Computed values

With vdW-DF-cx, we obtain for Sn at the Bi position (SnBi) in a sheet of Bi2 In2 Sb2 Te9 (sublattice concentration 1/4) a work function of 4.9 eV.
With hybrid DFT (HSE06), we obtain for a (001)-oriented film of Ge1 Mg1 Ta1 (ca. 14 Å thick, in the ordered crystal's own setting, outermost Mg sites occupied by Al) a work function of 4.4 eV.
With DFT (LDA), we obtain for the (110) surface of ScAg2Zn in P4mm (9.4 Å film) a work function of 3.8 eV.
Calculations on a (110)-oriented surface of cubic Au1 Sc1 in Pm-3m (thickness t = 19.0 Å) with DFT-PBEsol yield a work function of 3.7 eV.